According to optB88-vdW//rev-vdW-DF2, CH$_{3}$NCH$_{2}$* → CH$_{3}$NCH* + H* on the N-terminated ε-TaN(10-11) surface (remark: not checked against measurements) has a ΔE$_{r}$ (each adsorbed species calculated separately) of -0.72 eV.
According to r2SCAN+rVV10, the reaction Si-O + H2S → Si-SH + H-O of one molecule with one Si-O bond in Si$_{27}$C$_{18}$O$_{45}$H$_{54}$ supercell representing low-k OSG (SiCOH) with 2 terminal methyls per 3 Si (representative scissile bond of 1.62 Å, attacked Si center 4-fold coordinated by O, departing O 2-fold by Si with a bond angle of 139°) (remark: this method missed its lab check on reaction energies; the glass is a bond-switching model) has an energy of reaction from the separated gas molecule and glass, negative when energetically favored of 0.67 eV.
At the optB88-vdW//rev-vdW-DF2 level, the reaction cyclo[CH(SiCl3)CHCHCHCH]* → (Cp)* + SiCl3* on Co/Si-terminated CoSi2(110) (remark: not checked against measurements) shows a ΔE$_{r}$ (each adsorbed species calculated separately) of -0.39 eV.
According to RPBE//rev-vdW-DF2, the reaction Rh(Cp)* → Rh* + (Cp)* on Rh(111) precovered with 7.9 CO per nm² (1.01 nm² cell) (remark: this method puts whole depositions too far uphill) has a ΔE$_{r}$ (each adsorbed species calculated separately) of 1.68 eV.
According to rev-vdW-DF2 on r2SCAN+rVV10 geometries, the reaction Si-OH + HF → Si-F + H2O of one molecule with one Si-OH bond in amorphous SiO$_{2}$ with one OH group per six Si atoms (Si$_{36}$O$_{75}$H$_{6}$ model) (single site chosen for a low-energy product: bond length 1.6 Å, Si under attack bound to 4 O, departing O bound to 1 H and 1 Si with a bond angle of 118°) (remark: the same calculation in r2SCAN+rVV10 missed its lab check on reaction energies; the glass is a bond-switching model) has a reaction energy (relative to the gas-phase molecule and pristine glass, by-product in the gas phase, negative if exothermic) of -0.34 eV.
At the HSE06-D3(BJ)//r2SCAN+rVV10 level, the etch step (*Si)Ge(OH)3 → *Si(OH) + Ge(OH)2(g) (Ge(OH)2 leaving) on Si(111), with one H on each top Si atom (1.15 nm² cell) (remark: not checked against measurements) shows a reaction energy with the products still adsorbed of 0.14 eV.
According to HSE06-D3(BJ)//r2SCAN+rVV10, the reaction O-H* + Hf(MeCp)2Me2 → O-Hf(MeCp)2Me* + CH4 (Hf(MeCp)2Me2 = dimethylbis(methylcyclopentadienyl)hafnium) at a full inhibitor layer of acetic acid (bound by AcOH + OH* → C2H3O2* + H2O; 3.4 per nm²) on a-SiO$_{2}$ with a surface OH coverage of 4.1 per nm² (simulation cell cross-section 1.45 nm²) (remark: not checked against measurements; a spectator ligand has slipped on or left its metal; one patch of a glass that a learned potential made; the slab has a lower form) has an energy change of reaction from isolated reactants to adsorbed products of 0.28 eV.
According to r2SCAN+rVV10//rev-vdW-DF2, the surface reaction Al(CH$_{3}$CH(CH$_{2}$)CH$_{3}$)2(acac)(ads) → Al(CH$_{3}$CH(CH$_{2}$)CH$_{3}$)2(ads) + acac(ads) on Al/Ni-terminated NiAl(110) (acac: acetylacetonate) (remark: this method puts whole depositions too far uphill) has a ΔE$_{r}$ (each adsorbed species calculated separately) of 0.52 eV.
According to optB88-vdW//rev-vdW-DF2, scission of surface-bound Ti(NH$_{2}$)Br into surface-bound TiBr and NH$_{2}$ on the N/Ti termination of TiN(100) (remark: this method puts whole depositions too far uphill) has a ΔE$_{r}$ (each adsorbed species calculated separately) of 1.88 eV.
According to r2SCAN+rVV10//rev-vdW-DF2, the F-transfer step from adsorbed BHF$_{2}$ to the Mo(111) surface, BHF$_{2}$* → BHF* + F* (remark: not checked against measurements) has a ΔE$_{r}$ (each adsorbed species calculated separately) of -0.30 eV.
According to rev-vdW-DF2//r2SCAN+rVV10, the reaction [C2H3O2]* + WF6 → F* + [C2H3O2]WF5 at a full inhibitor layer of acetic acid (bound by AcOH + NH2* → C2H3O2* + NH3; 4.3 per nm²), less one molecule per cell, on amorphous Si3N4 with 4.3 NH2 and 4.3 NH per nm² (1.16 nm² cell) (remark: not checked against measurements; its edge-sharing tetrahedra may be unusually reactive; one patch of a glass that a learned potential made; the by-product is still bonded; the slab has a lower form) has an energy of the byproduct-bound intermediate relative to the separated reactants of -0.66 eV.
At the optB88-vdW//rev-vdW-DF2 level, the reaction AlH3Cl* → AlH3* + Cl* on Ir(111) (remark: this method puts whole depositions too far uphill; a bond is so stretched that an adsorbate may be little more than its pieces) shows a ΔE$_{r}$ (each adsorbed species calculated separately) of 1.04 eV.
According to rev-vdW-DF2//r2SCAN+rVV10, the reaction MoCl5 → MoCl4* + Cl* at a full inhibitor layer of 1-hexyne (bound by BuCCH → C6H9* + ½ H2; 5.4 per nm²), less one molecule per cell, on pristine W(110) (simulation cell cross-section 1.48 nm²) (remark: not checked against measurements; other bonds change too; the inhibitors move aside, over an unknown barrier) has an energy change of reaction from isolated reactants to adsorbed products of -0.93 eV.
According to r2SCAN+rVV10, the reaction RuCp2 → C10H9Ru* + H* (by C-H scission; RuCp2 = bis(cyclopentadienyl)ruthenium) at a full inhibitor layer of bis(dimethylamino)dimethylsilane (bound by SiMe2(NMe2)2 → SiC6H17N2* + ½ H2; 1.9 per nm²), less one molecule per cell, on bare Ru(0001) (1.57 nm² cell) (remark: not checked against measurements) has an energy change of reaction from isolated reactants to adsorbed products of -1.80 eV.
According to optB88-vdW//r2SCAN+rVV10, the reaction O-H* + Hf(NMe2)4 → O-Hf(NMe2)3* + HNMe2 (Hf(NMe2)4 = tetrakis(dimethylamido)hafnium) at a full inhibitor layer of (dimethylamino)trimethylsilane (bound by SiMe3(NMe2) + H* → SiC3H9* + C2H7N; 2.5 per nm²), less one molecule per cell, on disordered RuO2 layer on Ru(0001), with 3.8 OH per nm² (a model of ruthenium's native oxide) (1.57 nm² cell) (remark: not checked against measurements; its electronic state is in doubt; one patch of a glass that a learned potential made) has an energy change of reaction from isolated reactants to adsorbed products of -2.68 eV and a reaction energy from the separated reactants to the separated products of -2.65 eV.
At the rev-vdW-DF2 level, the breakdown of surface-bound C$_{2}$H$_{5}$ to adsorbed CH$_{3}$ and CH$_{2}$ fragments on (010)-oriented ScSi (Sc/Si surface termination, unit cell edges c < a < b) (remark: not checked against measurements; the program warned about an electronic state) shows a ΔE$_{r}$ (each adsorbed species calculated separately) of 0.63 eV.
At the rev-vdW-DF2 level, the elementary step CH$_{2}$OH* + * → CHOH* + H* on NbSi$_{2}$(10-12) with Si termination (remark: not checked against measurements; the surface itself rearranges) shows a ΔE$_{r}$ (each adsorbed species calculated separately) of 0.30 eV.
At the r2SCAN+rVV10 level, the reaction O-H* + Ru(dmbd)(CO)3 → O-Ru(CO)3(dmbd·H)* (Ru(dmbd)(CO)3 = tricarbonyl(2,3-dimethylbutadiene)ruthenium) on hydroxylated m-ZrO$_{2}$(-111), bridging OH coverage 4.5 nm⁻² (simulation cell cross-section 1.33 nm²) (remark: not checked against measurements) shows a ΔE$_{rxn}$ (separated reactants → adsorbed products, surface annealed) of -0.50 eV.
According to rev-vdW-DF2, the elementary step AlHBr* + * → AlH* + Br* on Al$_{3}$Ti(110) with Al termination (remark: this method puts whole depositions too far uphill) has a ΔE$_{r}$ (each adsorbed species calculated separately) of 0.23 eV.
At the r2SCAN+rVV10//rev-vdW-DF2 level, Si$_{3}$H$_{8}$* + I* → SiH$_{3}$SiH$_{2}$SiH$_{2}$* + HI* on the Si-terminated TiSi(210) surface (b < c < a) (remark: not checked against measurements; an adsorbate has partly split) shows a ΔE$_{r}$ (each adsorbed species calculated separately) of 0.83 eV.
According to rev-vdW-DF2, the reaction Al(C2H5)2(MeCp)* → Al(C2H5)2* + (MeCp)* on Al/Sc-terminated Al3Sc(111) (remark: this method puts whole depositions too far uphill) has a ΔE$_{r}$ (each adsorbed species calculated separately) of -0.93 eV.
According to ωB97M-V//r2SCAN+rVV10, the reaction O-H* + SiH3Me → O-SiH2Me* + H2 (SiH3Me = methylsilane) on amorphous Si2N2O with 1.7 NH2, 3.4 OH and 3.4 NH per nm² (1.18 nm² cell) (remark: not checked against measurements; its edge-sharing tetrahedra may be unusually reactive; one patch of a glass that a learned potential made; the slab has a lower form) has a reaction energy from the separated reactants to the separated products of -1.13 eV.
According to RPBE//rev-vdW-DF2, the dissociation of adsorbed CH$_{3}$CH into adsorbed CH$_{3}$ and CH on the Si-terminated C54 TiSi$_{2}$(111) surface (remark: not checked against measurements) has a ΔE$_{r}$ (each adsorbed species calculated separately) of -0.02 eV.
At the r2SCAN+rVV10 level, the reaction SiMe3(NMe2) → C5H14NSi* + H* (by C-H scission; SiMe3(NMe2) = (dimethylamino)trimethylsilane) on bare WC(0001), ending in W (simulation cell cross-section 0.88 nm²) (remark: not checked against measurements) shows a ΔE$_{rxn}$ (separated reactants → adsorbed products, surface annealed) of -3.10 eV.
At the r2SCAN+rVV10//rev-vdW-DF2 level, H loss from CH$_{3}$C* to give CH$_{2}$C* and H* on the Si-terminated (10-11) facet of hexagonal-phase MoSi$_{2}$ (remark: not checked against measurements) shows a ΔE$_{r}$ (each adsorbed species calculated separately) of -0.16 eV.
At the r2SCAN+rVV10//rev-vdW-DF2 level, the reaction Cu(cod)* → Cu(cyclo[CCH2CH2CHCHCH2CH2CH])* + H* on Al-terminated θ-CuAl2(001) (cod: 1,5-cyclooctadiene) (remark: this method puts whole depositions too far uphill; the surface itself rearranges) shows a ΔE$_{r}$ (each adsorbed species calculated separately) of 0.52 eV.
According to r2SCAN+rVV10, the etch step *AlCl + *Cl → AlCl2(g) (the Al is an adatom, and takes Cl from the terrace) on RuAl(110) with 1.0 chlorine atoms per square nanometre on the terrace (1.00 nm^2 surface supercell) (remark: not checked against measurements; r2SCAN+rVV10's magnetism here may be an artefact; the open-shell product is less sure) has a ΔE$_{r}$ for forming the separated products of 3.95 eV and a reaction energy of the product desorption step of 3.68 eV.
According to optB88-vdW//r2SCAN+rVV10, the reaction O-H* + Ru(tmm)(CO)3 → O-Ru(CO)3(tmm·H)* (Ru(tmm)(CO)3 = tricarbonyl(trimethylenemethane)ruthenium) at a full inhibitor layer of butylphosphonic acid (bound by BuPO3H2 + OH* → PC4H10O3* + H2O; 3.4 per nm²), less one molecule per cell, on a-TiO$_{2}$ with a surface OH coverage of 4.1 per nm² (simulation cell cross-section 1.46 nm²) (remark: not checked against measurements; one patch of a glass that a learned potential made; the reference layer relaxed to a lower form) has an energy change of reaction from isolated reactants to adsorbed products of 0.94 eV.
At the HSE06-D3(BJ)//r2SCAN+rVV10 level, the reaction BH* → B* + H* (decomposition of an adsorbed fragment; the group's H moves to a surface Ge atom that is three or more bonds from its site) bridging neighbouring atoms of two dimers in one row (Ge and Ge) on otherwise clean Si(001)-(2×1) with a Ge top layer (periodic surface cell, 2.36 nm²) (remark: not checked against measurements; a state with two lone dangling bonds may have a lower, spin-polarized form; its electronic state is in doubt; the reference surface relaxed to a lower form; the surface rearranged as it relaxed) shows an energy of reaction of 1.41 eV.
According to rev-vdW-DF2 on r2SCAN+rVV10 geometries, the reaction Si-N + HBr → Si-Br + H-N of one molecule with one Si-N bond in amorphous SiCN:H dielectric whose H atomic fraction is 39% (represented by Si$_{36}$N$_{22}$C$_{28}$H$_{54}$) (arithmetic mean across 3 typical bonds) (remark: the same calculation in r2SCAN+rVV10 missed its lab check on reaction energies; the glass is a bond-switching model; many such bonds gave no path) has an energy of reaction from the separated gas molecule and glass, negative when energetically favored of -0.23 eV.
According to optB88-vdW//rev-vdW-DF2, the reaction CH2CCH* → CHCCH* + H* on Cu(111) (remark: not checked against measurements) has a ΔE$_{r}$ (each adsorbed species calculated separately) of 0.60 eV.
According to r2SCAN+rVV10//rev-vdW-DF2, the elementary step MoO$_{2}$I$_{2}$* + * → MoO$_{2}$I* + I* on Mo$_{3}$Si(110) with Si termination (remark: this method puts whole depositions too far uphill) has a ΔE$_{r}$ (each adsorbed species calculated separately) of 0.13 eV.